RPBE//rev-vdW-DF2 predicts that CH3CH(CH3)OH adsorbed on Ru(0001) precovered with p-cymene at 0.6 molecules per nm² (1.59 nm² cell, cymene: p-cymene) (remark: the same calculation in rev-vdW-DF2 missed its lab check on clean surfaces) has a ΔE_ads (negative for stable adsorption) of 0.11 eV.
ωB97M-V//r²SCAN+rVV10 gives F2 on anatase TiO2(101) after fluorination to 5.2 terminal and 5.2 bridging F per nm² (0.86 intact molecules per nm²) (remark: not checked against measurements; at best metastable, as a reacted form is lower in r2SCAN+rVV10) a binding energy to the surface (negative if bound) of -0.12 eV.